Simulation summary

crystal, symmetry, case, functional, mean distance from C to 2 O neighbours (for the defect's C) [Å]
monoclinic HfO2, "P21/c, #14", "carbon-lanthanum pair (C_O–La_Hf), q = +3, 3-coordinate O site, point group C1", PBEsol at r²SCAN's lattice, 1.316